Computed values

## MnCo2Mg3 [P4/mmm]
r²SCAN results
B0: 66 GPa

## CrFeIr2 [Pmmm]
SevenNet-0 (machine-learned potential) results
remark: doubtful: it relaxed to a cell whose proportions differ from the given one's by over 8%
B0: 231 GPa

## Pb4GeSe3Te2 [R-3m]
PET-OMat-S (machine-learned potential) results
B0: 43 GPa

## Mg4NiRhPt2Sb4 [I222]
PET-OMat-S (machine-learned potential) results
B0: 76 GPa